amorphous Sb19Te47S34 by r2SCAN+rVV10 (remark: a learned potential made the glass; this method failed its lab check; its conductivities tend to be low) -> thermal conductivity (Allen-Feldman, 300 K) 0.151 W/(m K), thermal diffusivity (300 K) 0.121 mm²/s
amorphous Ti0.45Nb0.4Sc0.1Zr0.05O2.15 by r2SCAN+rVV10 (remark: a learned potential made the glass; this method failed its lab check; its conductivities tend to be low) -> thermal conductivity (Allen-Feldman, 300 K) 0.977 W/(m K), thermal diffusivity (300 K) 0.402 mm²/s
amorphous Al0.54K0.25Si0.16Sr0.05O1.305 by r2SCAN+rVV10 (remark: a learned potential made the glass; this method failed its lab check; its conductivities tend to be low) -> thermal conductivity (Allen-Feldman, 300 K) 0.758 W/(m K), thermal diffusivity (300 K) 0.404 mm²/s
amorphous C-H (14 at.% H, balance C, ρ = 2.292 g/cm³) by r2SCAN+rVV10 (remark: a learned potential made the glass; this method failed its lab check; its conductivities tend to be low) -> thermal conductivity (Allen-Feldman, 300 K) 1.62 W/(m K), thermal diffusivity (300 K) 0.888 mm²/s